{"formula": "In2GaAl2BAs6", "sg": "P1", "case": "P1 site ordering, fraction of unlike pairs = 60%", "xc": "PBE0", "theoretical energy band gap [eV]": 1.34}
{"formula": "C6H2F4O2", "sg": "P21/c", "case": "at 1 GPa", "xc": "r2SCAN+D3(BJ)", "theoretical energy band gap [eV]": 3.28}
{"formula": "Cu2SiSe4", "sg": "I-42m", "case": "+2.4% biaxial strain in the (110) plane", "xc": "BEEF-vdW", "theoretical energy band gap [eV]": 0.00}
{"formula": "MnRh2Pb4", "sg": "P4/mmm", "xc": "vdW-DF2", "remark": "not the ground state", "theoretical energy band gap [eV]": 0.00}
{"formula": "HfSeH2", "sg": "R3m", "xc": "HSE06", "theoretical energy band gap [eV]": 1.15}
{"formula": "Nb2AsP", "sg": "Cm", "case": "-1.5% uniaxial strain along [001]", "xc": "r2SCAN", "theoretical energy band gap [eV]": 0.00}
{"formula": "RbMnBiCl6", "sg": "P312", "case": "fixed CsMnBiCl6 cell", "xc": "r2SCAN0", "theoretical energy band gap [eV]": 5.72}
{"formula": "Rh2NiPtAl4", "sg": "Amm2", "case": "pressure: 10 GPa", "xc": "LDA", "theoretical energy band gap [eV]": 0.00}